First-principles data

FeCo2 (space group R3m), under biaxial strain of +3% in the (10-10) plane, other dimensions fixed by SevenNet-l3i5 (machine-learned potential) => energy relative to the unstrained cell 29.86 meV/atom, mean in-plane stress, positive in tension 12.26 GPa
B1 AlN by r2SCAN meta-GGA => lattice constant a 4.045 Å, density 4.114 g/cm³, mean distance to the nearest neighbour 2.022 Å, shortest distance from N to its first shell of neighbours 2.022 Å, longest distance from N to its first shell of neighbours 2.022 Å; vs measured: a = 4.045 Å (rock-salt (B1), X-ray powder diffraction); AlN (2H, P63mc): density 3.26 g/cm³